First-principles data

formula & space group & case & method & result \\
\hline
Pd5Se4 & P21/c, no. 14 & (10-3) slab & r²SCAN & work function φ 5.3 eV \\
ordered Mg0.8Zn0.2Te & R3m, no. 160 & - & Boltzmann equation in r2SCAN+rVV10 & off-diagonal share of the lattice thermal conductivity at 300 K from r2SCAN Boltzmann transport 1.22 %; κL,max/κL,min at 300 K (r2SCAN, BTE) 1.19; worst-direction phonon thermal conductivity kph at 300 K (Boltzmann transport, r2SCAN) 7.69 W/m-K; mean ratio of phonon line width to phonon frequency at 300 K (DFT-BTE, r2SCAN) 0.92 %; directionally averaged lattice thermal conductivity κL at 300 K from the r2SCAN phonon BTE 8.65 W/m-K; average κ_lat (r2SCAN+vdW, 300 K, grain size 20 nm) 2.25 W/m-K \\
KO3 & I4/mcm, no. 140 & - & r²SCAN & maximum atomic magnetic moment μ_max 0.30 μB; magnetisation μ0M 0.00 T; magnetic energy difference ΔE = E_other − EFM (lowest-energy other order) -2 meV per magnetic atom \\
Ba5Cd2Sb4O2 & C2/m, no. 12 & - & r2SCAN+rVV10 & D_calc 6.20 g/cm3; energy relative to the most stable decomposition products -22 meV/atom; cohesion energy 3.92 eV/atom \\